Computed values

DFT-LDA predicts that monoclinic Sr2BiTaO6 [C2/m] (in the Ba2BiTaO6 lattice) has a computed bandgap of 2.38 eV. Experimentally, unstrained Pu (γ, orthorhombic, Fddd) has a band gap of 0 eV (metallic, no gap). HISS predicts that orthorhombic plutonium [Fddd] (biaxially strained by +1.2% in the (010) plane) (remark: doubtful: it relaxed to a cell whose proportions differ from the given one's by over 8%) has a computed bandgap of 0.00 eV. HSE06 hybrid DFT predicts that orthorhombic RbAuS2 [Cmcm] has a computed bandgap of 2.04 eV. PBEsol+D3(BJ) predicts that NOIF4 [I4cm] (at 1 GPa) has a computed bandgap of 0.89 eV.